First-principles data

1. ScAl3 (#221), Mn substituting for Sc at the (111) superlattice intrinsic stacking fault (SISF), R = 1/3[-1-12]: DFT-r2SCAN magnetic moment of Mn (on the site nearest the fault plane) 3.53 μB, magnetic moment of Mn (far from the fault) 3.49 μB
2. SF6 adsorbed on a freestanding MoS2 monolayer with one S vacancy per 16 top-layer S sites, intact molecule, surface coverage 0.72 nm^-2: r2SCAN+rVV10 (remark: not checked against measurements) adsorption energy (negative if bound) -0.29 eV
3. ZrO2 (polar orthorhombic Pca2₁) doped with Sc on 6.25% of the cation sublattice and charge-balanced by vacancies on 1.56% of O sites, coherently strained (111) film, +2% biaxial, disorder represented by one Zr30Sc2O63 quasirandom cell, single ferroelectric domain, 1-axis long, 3-axis parallel to the fluorite-referenced polarization: DFT (LDA) (remark: not checked against measurements) piezoelectric constant d33,f of a clamped film (along its normal) 2.01 pm/V
4. the gas-phase reaction C6H5NH2 + Si(NH2)4 → NH3 + Si(NH2)3(NHC6H5), second reactant: a molecular model of an amino group; surface modeled: silicon nitride: PBE0-D3(BJ)//ωB97X-D3(BJ) (remark: not checked against measurements) activation enthalpy at 298 K (from separated reactants, singlet path) 100.5 kJ/mol
5. HfO2 (polar orthorhombic Pca2₁) doped with Mg on 3.12% of the cation sublattice and charge-balanced by vacancies on 1.56% of O sites, (001) film biaxially strained by -2%, one Hf31MgO63 SQS, P reversal in 32 f.u., lowest path found, path unconstrained: DFT (LDA) (remark: not checked against measurements; the path passes a structure below both polar states) switching barrier 31.4 meV per formula unit
6. gas-phase dissociative electron attachment e⁻ + InMe(nBu) → In(nBu) + CH3⁻: ωB97M-V//ωB97X-D3(BJ) (remark: not checked against measurements) thermochemical threshold energy at 0 K 1.13 eV
7. beta-Si3N4, manganese on the silicon site, overall spin moment 4 μB when the defect charge is -1, 5 μB when it is -2: DFT-HSE06 (remark: from an extrapolated curve; such barriers missed their lab check, and real ones can be far lower) classical capture barrier from the configuration-coordinate curves (hole capture at charge -2) 1.45 eV
8. single Cr atom on suspended h-BN monolayer with a tetravacancy centred on one N whose 6 edge atoms are each terminated by one H, where the atom settles on the sheet: r2SCAN+rVV10 Bader charge of Cr 0.11 e, Hirshfeld moment of Cr 5.59 μB, net spin moment 6 μB, shortest Cr-B distance 2.75 Å
9. a Si vacancy near the interface of pseudomorphic Si0.5Ge0.5 on Si(001), 7.7 Å into the Si0.5Ge0.5 from interface 1, at a site bonded to 2 Ge + 2 Si, Fermi level at the VBM of Si0.5Ge0.5, against Si: HISS (remark: one site in one model; not checked against measurements) formation energy (charge 0) 3.70 eV, formation energy (charge -1) 4.24 eV, formation energy (charge -2) 5.20 eV
10. gas-phase ion-pair formation e⁻ + ZnH(NMe2) → Zn(NMe2)⁺ + H⁻ + e⁻: r2SCAN-D4//ωB97X-D3(BJ) (remark: not checked against measurements) thermochemical threshold energy at 0 K 9.89 eV
11. the gas-phase dissociation ZnH(SiH3)⁻ → Zn(SiH3)⁻ + H: ωB97M-V//ωB97X-D3(BJ) (remark: not checked against measurements) dissociation energy at 0 K 1.99 eV
12. OH/H-terminated Si(100)-(2×1) (one of each per dimer, all OH on the same side of the dimer row), Hf atom (in C6H16HfN2; bonded to 2 N, and to 2 O of the surface) of the adsorbed product of the step O-H* + O-Hf(NEtMe)3* → (O)2Hf(NEtMe)2* + HNEtMe (earlier: Hf(NEtMe)4 binds at O-H and loses NEtMe as HNEtMe), adsorbed at an areal density of 0.85/nm²: r2SCAN ΔSCF on r2SCAN+rVV10 geometries (remark: not checked against measurements; the product may have lower forms; less sure for a transition metal in a compound) initial-state part of the Hf 4f7/2 shift (relative to Hf bonded to 4 N in gaseous Hf(NEtMe)4) 1.08 eV
13. GaN, iron–sulfur complex (Fe_Ga–S_N), charge +1, C3v symmetry, local vibrational mode: the 2nd highest of 2, 2-fold degenerate, in a phonon gap: DFT-r2SCAN (remark: its lab check passed, but had no case like this) isotope shift of the harmonic wavenumber (³⁴S in place of ³²S at the defect's S) -8.9 cm-1
14. gas-phase reaction LaEt3 → LaHEt2 + C2H4: transition-state theory on ωB97M-V//PBE0-D3(BJ) (remark: not checked against measurements; the saddle lies below the separated products) log10 of the high-pressure rate constant in s⁻¹ (200 °C) 4.2, log10 of the high-pressure rate constant in s⁻¹ (300 °C) 5.9, log10 of the high-pressure rate constant in s⁻¹ (400 °C) 7.0
15. free-standing (110) slab of tetragonal (P42/nmc) ZrO2 with 6 cation layers, Miller indices referred to a 3.6 × 3.6 × 5.2 Å cell, under +3% biaxial strain, clean surfaces, symmetry-constrained: HSE06 on r2SCAN+rVV10 geometries (remark: not checked against measurements; keeps its phase only while its symmetry is held; the k-mesh can miss a band edge) ionisation energy (mean of both faces) 7.72 eV, electron affinity (mean of both faces) 3.36 eV, computed band gap (counting any surface states) 4.35 eV
16. wurtzite BeO (P63mc), Ru on Be's site: DFT-HSE06 distance from the Ru atom to its nearest neighbour, O (charge -3) 2.00 Å, displacement of the Ru atom from the lattice site (charge -3) 0.28 Å, distance from the Ru atom to its nearest neighbour, O (charge -4) 1.96 Å, displacement of the Ru atom from the lattice site (charge -4) 0.54 Å
17. wurtzite-structure Al0.67Sc0.33N with 4.17% of its cation sites occupied by Gd, 0 GPa, Al30Sc16Gd2N48 quasirandom supercell, single configuration: r2SCAN+rVV10 effective coordination number of Al 4.0, mean bond length of Al 1.911 Å, effective coordination number of Sc 4.0, mean bond length of Sc 2.080 Å, effective coordination number of Gd 4.1, mean bond length of Gd 2.244 Å
18. corundum (Al2O3), fluorine–hydrogen complex (F_O–H_i), charge +1, spin 1/2, about C1 symmetry, nucleus: Al with 5 O at 1.86 to 1.95 Å, 1 H at 1.93 Å and 1 F at 2.03 Å, 1.93 Å from the atom with the most spin: DD-PBE0 on HSE06 geometries (remark: this charge is never the stable one) quadrupole coupling eQVzz/h of ²⁷Al 7.12 MHz, net spin on the atom (in its Voronoi cell) 0.007 electrons
19. CH3NC(CH2)N(ads) → CH2NC(CH2)N(ads) + H(ads) on Si-terminated NiSi2(111): r2SCAN+rVV10//rev-vdW-DF2 (remark: not checked against measurements) reaction energy (each species adsorbed separately) 0.44 eV
20. bare W(110) slab, bis(ethylbenzene)molybdenum adsorbed on a full inhibitor layer of aniline (bound by aniline → C6H6N* + ½ H2; 2.0 per nm²), 1.48 nm² supercell: transition-state theory on r2SCAN+rVV10 (remark: not checked against measurements; a structure isn't fully relaxed; with estimated vibrations) Arrhenius activation energy of molecular desorption (250 °C) 1.08 eV, log10 of the prefactor of molecular desorption in s⁻¹ (250 °C) 18.4, log10 of the rate constant of molecular desorption in s⁻¹ (150 °C) 5.5, log10 of the rate constant of molecular desorption in s⁻¹ (250 °C) 8.0, log10 of the rate constant of molecular desorption in s⁻¹ (350 °C) 9.7
21. ruthenium on the aluminum sublattice at the asymmetric Σ75 boundary between (3 -4 0) and (2 -11 10) grains of CsCl-type RuAl misoriented by 52.2°, 3.0 antisites per square nanometer, most stable of the structures examined: LAK + Landauer transport (remark: the same calculation in r2SCAN missed its lab check on pure metals' clean boundaries; includes any change in the boundary's own structure; without spin, though a magnetic state lies lower) specific resistance added to the clean boundary's 0.275 fΩ m²
22. methylated amorphous SiO2 (a model of SiOCH), with 2.8 Si-CH3 and 1.4 OH per nm², reaction C3H9Si* + H2 → C3H10Si + H* at a full inhibitor layer of (diethylamino)trimethylsilane (bound by SiMe3(NEt2) + H* → SiC3H9* + C4H11N; 0.7 per nm²), 1.45 nm² cell: ωB97M-V//r2SCAN+rVV10 (remark: r2SCAN+rVV10 missed its lab check on layers' densities and losses; one patch of a glass that a learned potential made; the slab may have a lower form) activation barrier (from the adsorbed state) 2.76 eV, transition-state energy (relative to the separated reactants) 2.67 eV, reaction energy (from the separated reactants to the adsorbed products) 0.88 eV, reaction energy (from the separated reactants to the separated products) 1.37 eV, desorption energy of the gaseous product 0.50 eV
23. the aqueous cleavage of the Si-H bond of Si(SiH3)3-H (a cluster model of silicon) by NH2O⁻, 3 further explicit waters, etchant at 1 mol/L, associative path: PBE0-D3(BJ)/SMD//B3LYP-D4 (remark: this method missed its lab check; the change with temperature is unreliable) log10 of the Eyring rate per bond in s⁻¹ (80 °C, 1 mol/L of etchant) -0.3
24. gaseous Cu(OH), name: hydroxocopper: binary-encounter-Bethe (BEB) theory on Hartree-Fock orbitals with an ωB97M-V threshold (remark: not checked against measurements; Hartree-Fock's electronic state may differ from DFT's) peak total electron-impact ionization cross section 5.43 Å², electron energy at the peak of the ionization cross section 114 eV
25. fluorine incorporated in place of oxygen in an amorphous In-Zn-O network (In-to-Zn ratio of 2 to 1), O site, originally CN = 3 with r(O–In) = 2.05, 2.11, 2.13 Å: DFT-HSE06 (remark: a learned potential made the glass; not checked against measurements; one site in one model) transition level below conduction band (+1/-1) -0.55 eV
26. isolated In adatom on single-layer WSe2, no reaction with the surface: HSE06+D3(BJ)//r2SCAN+rVV10 (remark: the same calculation in r2SCAN+rVV10 missed its lab check) binding energy against the free atom (positive if bound) 1.10 eV
27. polar-oriented GaN with SiO2 overlayers, Ga atom (bonded to 3 N at 1.98 to 2.01 Å; 0.0 Å from the defect's centre; 0.6 Å into the GaN from the interface at the Ga face (0001) of GaN) at a Ga dangling bond (backed by three N) (charge 0; spin moment 1 μB; 0.6 Å into the GaN from the interface at the Ga face (0001) of GaN) in a stack: PBEsol ΔSCF on HSE06 geometries (remark: atoms' shifts narrowly missed their lab check; one small model of the interface; the mean of any spin-split line) core-level Ga 2p binding-energy shift (relative to the mean line inside the GaN without the defect) -0.29 eV
28. isolated Na⁰–Pt⁰ atom pair, vs. Ecm, classical scattering on the repulsive part of V(r), lowest state found: scalar-relativistic MP2 (remark: not checked against measurements) momentum-transfer cross section (at 100 eV) 3.66 Å²
29. cyclo-CCCCHCHCH adsorption structure on Ru(10-15): rev-vdW-DF2 (remark: this method missed its lab check) formation energy (against CH4(g) and H2(g)) 5.90 eV
30. isolated F⁰–Ir⁰ atom pair, lowest electronic state found, head-on collision, vs. center-of-mass energy: scalar-relativistic MP2 (remark: not checked against measurements; lacks spin-orbit coupling, which matters here) distance of closest approach (at 1 eV) 1.419 Å, distance of closest approach (at 3 eV) 1.372 Å, distance of closest approach (at 10 eV) 1.269 Å, distance of closest approach (at 30 eV) 1.118 Å, distance of closest approach (at 100 eV) 0.905 Å, distance of closest approach (at 300 eV) 0.702 Å
31. pristine (100) surface of TiN, reaction W(CO)6 → W(CO)5* + CO* at a full inhibitor layer of butanethiol (bound by BuSH → C4H9S* + ½ H2; 5.6 per nm²), lateral cell area 1.78 nm², under 10 Pa of gas: transition-state theory on r2SCAN+rVV10 (remark: not checked against measurements; from a constrained structure, not a true saddle; its electronic state is in doubt; the inhibitors move aside, over an unknown barrier; the reference layer relaxed to a lower form; with estimated vibrations) log10 of the prefactor of the reaction from the adsorbed state in s⁻¹ (250 °C) 10.8, log10 of the rate constant of the reaction from the adsorbed state in s⁻¹ (250 °C) -40.6
32. chlorine incorporated in place of oxygen in an amorphous In-Ga-O network (In-to-Ga ratio of 2 to 1), EF = EC, relative to ½Cl2 and ½O2, O site with In neighbors at 2.16, 2.17, 2.25 and 2.30 Å in the pristine host: DD-PBE0 (remark: a learned potential made the glass; not checked against measurements; one site in one model; may include the glass's own relaxation) formation energy (charge +1) 2.22 eV, formation energy (charge -1) 4.01 eV